Crystal & Symmetry & Case & Theory & Remark & Result \\
\hline
silver zinc titanium sulfide (Ag2ZnTiS4) & I-4 & (101) facet & r2SCAN meta-GGA & - & specific surface energy 0.40 J/m^2 \\
barium strontium germanide (Ba3Sr4Ge13) & P2_1/m & - & r2SCAN meta-GGA & - & volume per atom 26.9 Å^3/atom \\
K19BaO(CN2)8F3(40-1) & C2 & - & r2SCAN+rVV10 & - & specific surface energy 0.33 J/m^2 \\
CuHgZn2InS5 & P1 & - & r2SCAN meta-GGA & - & magnetic moment 0.00 μ_B/atom \\
CaY2Be2P4ON10 & Pc & - & HSE06 hybrid DFT & - & calculated min. direct gap 4.61 eV; calculated band gap with SOC 4.37 eV \\
La5Nd3O12 & P3m1 & - & HSE06 hybrid DFT & 4f levels left out & calculated min. direct gap 5.43 eV; calculated band gap with SOC 5.23 eV \\
zinc beryllium aluminum oxide (Zn3BeAl8O16) & P-4m2 & - & HSE06 with spin-orbit coupling where it matters, over all directions & - & m_e* 0.41 m0 \\
ScMnP & Pnma & - & r2SCAN meta-GGA & - & shear elastic modulus 89 GPa; Young's modulus E 212 GPa \\
hafnium tungsten carbide (HfWC2) & P6_3/mmc & (20-21) facet & r2SCAN meta-GGA & - & specific surface energy 3.02 J/m^2 \\
Li4Ca3Ge2N6(20-1) & C2/m & - & r2SCAN+rVV10 & - & specific surface energy 0.91 J/m^2 \\
Ba3BeO3(O2) & Pma2 & - & DFT (PBEsol) & - & calculated bandgap energy 2.19 eV \\
ordered SnSe0.5S0.5 & R3m & - & r2SCAN+rVV10 & - & shear elastic modulus 17 GPa; Young's modulus E 43 GPa \\